{"formula": "ScInAlGaO6", "sg": "Cm", "xc": "B3LYP", "remark": "doubtful: it includes the strain energy of another functional's geometry", "formation energy referenced to the Cm phases of In2AlGaO6 and Sc2AlGaO6 [meV atom⁻¹]": 5.363}